At the DFT (r2SCAN) level, La5In2Bi2 [Cmce] shows a crystal density of 7.11 g cm⁻³, a decomposition energy (negative if stable) of -3 meV/atom, an E_coh of 4.13 eV/atom and an electronic density of states at the Fermi level N(E_F) of 0.63 per eV per atom.
According to r2SCAN+rVV10, Ag₃SeF₂ [#14] has a crystal density of 7.48 g cm⁻³, a decomposition energy (negative if stable) of 51 meV/atom and an E_coh of 3.13 eV/atom.
When Cu2ZnSiS4 (Pmn21) is measured, the density is 3.94 g/cm³ (orthorhombic wurtz-stannite, observed). At the DFT (r2SCAN) level, Cu₂ZnSiS₄ [#31] shows a crystal density of 4.04 g cm⁻³, a decomposition energy (negative if stable) of -15 meV/atom and an E_coh of 3.90 eV/atom.
According to DFT (r2SCAN), Pr5Pb2Bi2 [Cmce] has a crystal density of 8.47 g cm⁻³, a decomposition energy (negative if stable) of 8 meV/atom and an electronic density of states at the Fermi level N(E_F) of 0.74 per eV per atom.
At the r2SCAN+rVV10 level, Ag₁₆Hg₇TiSn₈Se₃₂ [#8] shows a crystal density of 6.32 g cm⁻³, a decomposition energy (negative if stable) of 40 meV/atom and an E_coh of 3.02 eV/atom.
At the r2SCAN+rVV10 level, AgAl₃As₂Te₂ [#115] shows a crystal density of 4.69 g cm⁻³, a decomposition energy (negative if stable) of 32 meV/atom and an E_coh of 3.66 eV/atom.
At the r2SCAN+rVV10 level, Ba3Ta2O7 [I4/mmm] shows a crystal density of 8.23 g cm⁻³, a decomposition energy (negative if stable) of 20 meV/atom, an E_coh of 6.77 eV/atom and an electronic density of states at the Fermi level N(E_F) of 0.23 per eV per atom.
According to r2SCAN+rVV10, ordered CdGe₀.₅Si₀.₅P₂ [#82] has a crystal density of 4.31 g cm⁻³, a decomposition energy (negative if stable) of 0 meV/atom and an E_coh of 3.43 eV/atom.
Experiment gives BaWO4 (I41/a) a density of 6.4 g/cm³ (tetragonal). According to DFT (r2SCAN), tetragonal BaWO₄ has a crystal density of 6.33 g cm⁻³, a decomposition energy (negative if stable) of -88 meV/atom and an E_coh of 6.42 eV/atom.
At the DFT (r2SCAN) level, Zn₁₆Hf₇NbO₃₂ [#12] shows a crystal density of 6.79 g cm⁻³, a decomposition energy (negative if stable) of 78 meV/atom and an E_coh of 5.39 eV/atom.
According to DFT (r2SCAN), Y12Cu5In [Immm] has a crystal density of 5.32 g cm⁻³, a decomposition energy (negative if stable) of 10 meV/atom, an E_coh of 4.18 eV/atom and an electronic density of states at the Fermi level N(E_F) of 0.76 per eV per atom.
At the DFT (r2SCAN) level, Zn₃BeSe₄ [#121] shows a crystal density of 5.10 g cm⁻³, a decomposition energy (negative if stable) of 9 meV/atom and an E_coh of 3.15 eV/atom.
Experiment gives KSmGeSe4 (monoclinic) a density of 4.76 g/cm³ (calculated from X-ray cell). At the r2SCAN+rVV10 level, KSmGeSe₄ [#4] shows a crystal density of 4.81 g cm⁻³ and a decomposition energy (negative if stable) of -21 meV/atom.
In the lab, CaSc2O4 (Pnma) shows a density of 3.89 g/cm³. According to DFT (r2SCAN), CaSc₂O₄ [#63] has a crystal density of 3.89 g cm⁻³, a decomposition energy (negative if stable) of 16 meV/atom and an E_coh of 6.74 eV/atom.
At the DFT (r2SCAN) level, BaZn2P2 [P-3m1] shows a crystal density of 4.96 g cm⁻³ and an E_coh of 3.15 eV/atom.
At the DFT (r2SCAN) level, ordered Sr₀.₈Ca₀.₂O [#87] shows a crystal density of 4.73 g cm⁻³, a decomposition energy (negative if stable) of 20 meV/atom and an E_coh of 5.35 eV/atom.
According to DFT (r2SCAN), Bi2InO6 [P321] has a crystal density of 8.44 g cm⁻³, a decomposition energy (negative if stable) of 70 meV/atom, an E_coh of 3.85 eV/atom and an electronic density of states at the Fermi level N(E_F) of 0.20 per eV per atom.
As measured, Ta3AlC2 (P63/mmc) has a density of 12.2 g/cm³ (theoretical density from lattice parameters). At the DFT (PBEsol) level, Ta₃AlC₂ [#194] shows a crystal density of 12.60 g cm⁻³, a decomposition energy (negative if stable) of -14 meV/atom and an electronic density of states at the Fermi level N(E_F) of 0.08 per eV per atom.
According to r2SCAN+U, SrCoRuO₅ [#14] has a crystal density of 5.46 g cm⁻³ and a decomposition energy (negative if stable) of 48 meV/atom.
At the DFT (r2SCAN) level, Nd₅Pt₂Bi [#140] shows a crystal density of 9.54 g cm⁻³, a decomposition energy (negative if stable) of 16 meV/atom and an electronic density of states at the Fermi level N(E_F) of 0.80 per eV per atom.
According to DFT (r2SCAN), Y₁₆MnW₇O₄₈ [#1] has a crystal density of 6.31 g cm⁻³, a decomposition energy (negative if stable) of 38 meV/atom and an E_coh of 6.86 eV/atom.
According to DFT (r2SCAN), RaPt5 [P6/mmm] has a crystal density of 16.77 g cm⁻³, a decomposition energy (negative if stable) of -47 meV/atom, an E_coh of 5.46 eV/atom and an electronic density of states at the Fermi level N(E_F) of 0.55 per eV per atom.
At the DFT (r2SCAN) level, Zn₃TeS₂ [#9] shows a crystal density of 4.82 g cm⁻³, a decomposition energy (negative if stable) of 42 meV/atom and an E_coh of 2.90 eV/atom.
At the DFT (r2SCAN) level, BaMo3Se3 [P63/m] shows a crystal density of 6.91 g cm⁻³, a decomposition energy (negative if stable) of 61 meV/atom, an E_coh of 4.77 eV/atom and an electronic density of states at the Fermi level N(E_F) of 0.35 per eV per atom.